Q: What does ωB97M-V//ωB97X-D3(BJ) give for the gas-phase dissociation WCp(CO)2(NO)⁻ → W(CO)2(NO)⁻ + Cp (remark: not checked against measurements; a ground state's spin is unsure; spin-contaminated)?
A: The ΔE$_{diss}$(0 K) is 4.75 eV.

Task: estimate the ωB97M-V//ωB97X-D3(BJ) result for the gas-phase dissociation AlCl(SMe)⁻ → AlCl + SMe⁻ (remark: not checked against measurements).
Answer: ΔE$_{diss}$(0 K) 1.98 eV

Task: estimate the ωB97M-V//ωB97X-D3(BJ) result for the dissociation of WBr5⁻ into WBr4⁻ and Br in the gas phase (remark: not checked against measurements).
Answer: ΔE$_{diss}$(0 K) 3.06 eV

Q: What does ωB97M-V//ωB97X-D3(BJ) give for the gas-phase dissociation tBuCl⁺ → CH3CCl(CH2)CH3⁺ (rearranged) + H (parent molecule: tert-butyl chloride) (remark: not checked against measurements; the ion is at best metastable)?
A: The ΔE$_{diss}$(0 K) is 0.90 eV.

Q: What does ωB97M-V//ωB97X-D3(BJ) give for the gas-phase dissociation SbFCl2⁺ → SbFCl⁺ + Cl (remark: not checked against measurements)?
A: The ΔE$_{diss}$(0 K) is 1.20 eV.

Q: What does ωB97M-V//ωB97X-D3(BJ) give for the gas-phase dissociation Co(CO)2(NO)(NCMe)⁺ → Co(CO)2(NCMe)⁺ + NO (NCMe: acetonitrile) (remark: not checked against measurements; spin-contaminated)?
A: The ΔE$_{diss}$(0 K) is 0.73 eV.

Task: estimate the ωB97M-V//ωB97X-D3(BJ) result for the gas-phase fragmentation [Ru(O$_2$CH)$_2$]⁺ → [Ru(O$_2$CH)]⁺ + O$_2$CH (remark: not checked against measurements).
Answer: ΔE$_{diss}$(0 K) 3.59 eV

Q: What does ωB97M-V//ωB97X-D3(BJ) give for the gas-phase dissociation Zn(nBu)⁺ → Zn⁺ + nBu (remark: not checked against measurements)?
A: The ΔE$_{diss}$(0 K) is 3.12 eV.